Simulation summary

[HSE06 on r2SCAN geometries] reduced-density amorphous InGaZnO4 (ρ = 4.75 g cm⁻³), Zn atom (bonded to 3 O; 3.21 Å from the defect) at an O vacancy holding one H (charge -1; as H on metal; the missing O was bonded to 1 In and 2 Ga; nearest metals Ga at 1.6 Å, Ga at 1.8 Å, In at 2.3 Å, Zn at 3.2 Å and Zn at 3.2 Å) (remark: such values missed their lab check; a learned potential made the glass; metals trap two of the electrons, and in HSE06 such forms are almost never as stable as charge +1): quadrupole coupling C_Q of ⁶⁷Zn = 51.7 MHz